Simulation summary

Ta2FePtSn2 (space group I-42d) by HSE06 + SOC -> undoped carriers of each sign (900 K) 8.4e+16 per cm³
CaAu2SnSe4 (space group I222) by HSE06 + SOC -> undoped carriers of each sign (900 K) 1.1e+15 per cm³